DFT results

NiCu [I4₁/amd], (001) surface, 5.2 Å film; DFT-HSE06; net moment 0.40 μB/atom
Co₂Pt₂Ni₅ [C2/m]; DFT-r2SCAN; net moment 0.94 μB/atom
SrIrCoO₆ [P312], (11-20) surface, 10.1 Å film; DFT-r2SCAN (remark: doubtful: the run may have ended in a false, metastable or unconverged electronic or spin state); net moment 0.22 μB/atom
LaPtNi₄ [Cmmm]; r2SCAN+rVV10; net moment 0.29 μB/atom
IrCo [P-6m2], (11-20) surface, 5.3 Å film; PBEsol+SOC; net moment 1.09 μB/atom
Ir5Co [P-62m], (10-10) surface, 16.1 Å film; DFT-PBEsol (remark: not the ground state); net moment 0.29 μB/atom
TiPd₃Zn₂ [P4/mmm], (101) surface, 11.0 Å film; DFT-r2SCAN; net moment 0.17 μB/atom
CrCoPt₂ [I4/mmm], (100) surface, 3.7 Å film; PBEsol+SOC (remark: not the ground state); net moment 1.56 μB/atom